DFT results

compound	system	functional	result
gas-phase conversion of Sn(NH2)Cl3 to Sn(NH2)2Cl2 via protonolysis by NH3 with release of HCl	-	ωB97X-D3(BJ)	distance between the Sn and Cl atoms of the reacting bond in the first reactant 2.30 Å; Mayer bond order in reactant 1 of the Sn–Cl bond involved in the reaction 1.00; Hirshfeld partial charge on the Sn atom of the first reactant 0.60 e; internuclear distance of the reacting H–N bond in the second reactant 1.01 Å; Mayer bond index for the H-N bond that reacts in the second reactant 1.00
the reactant complex of the gas-phase protolysis SnCl2 + CH3CH2OH → Sn(CH3CH2O)Cl + HCl	singlet	ωB97X-D3(BJ)	length of the Sn–Cl bond that is cleaved in the reaction 2.41 Å; Sn-Cl Mayer bond order (bond broken by the reaction) 0.86; length of the H–O bond that is cleaved in the reaction 0.97 Å; H-O Mayer bond order (bond broken by the reaction) 0.92; Sn-O bond distance (bond that forms during the reaction) 2.34 Å; Mayer bond order (MBO) of the Sn–O bond created during the reaction 0.30
transition state for the gas-phase protolysis reaction SnCl4 + PH3 → Sn(PH2)Cl3 + HCl	reaction path with 2S+1 = 1	ωB97X-D3(BJ)	Sn···Cl separation in the bond undergoing cleavage 2.75 Å; MBO of the breaking Sn–Cl bond 0.46; H···P separation in the bond undergoing cleavage 1.60 Å; MBO of the breaking H–P bond 0.57; r(Sn–P) for the bond being formed 2.49 Å; forming-bond Sn-P Mayer BO 0.80
gas-phase ligand-exchange TS for Sn(C2H5)Cl3 + Zn(C2H5)2 → Sn(C2H5)2Cl2 + Zn(C2H5)Cl	reaction path with 2S+1 = 1	ωB97X-D3(BJ)	Sn···Cl separation in the bond undergoing cleavage 2.37 Å; MBO of the breaking Sn–Cl bond 0.84; Zn···C separation in the bond undergoing cleavage 2.02 Å; MBO of the breaking Zn–C bond 0.76; r(Sn–C) for the bond being formed 2.77 Å; forming-bond Sn-C Mayer BO 0.28